{"compound": "monoclinic CdCuZn₂O₄", "space_group": "P2/m", "system": "under 8 GPa", "method": "DFT-r2SCAN", "longest center-to-vertex distance in the O coordination polyhedron [Å]": 2.326, "change in cell volume [%]": -4.433}
{"compound": "triclinic C₁₄H₁₄N₄O₆", "space_group": "P-1", "system": "uniaxial strain ε = -2.4% along [010]", "method": "HSE06+D3", "longest center-to-vertex distance in the O coordination polyhedron [Å]": 1.266, "mean transverse strain ε_trans [%]": 1.146}
{"compound": "monoclinic O", "space_group": "C2/m", "system": "under 1.5 GPa", "method": "r²SCAN+D3(BJ)", "longest center-to-vertex distance in the O coordination polyhedron [Å]": 1.221, "change in cell volume [%]": -6.927}
{"compound": "monoclinic SrTi₃O₇", "space_group": "P2₁/m", "system": "uniaxial strain ε = -2% along [100]", "method": "DFT-r2SCAN", "longest center-to-vertex distance in the O coordination polyhedron [Å]": 2.275, "mean transverse strain ε_trans [%]": 0.575}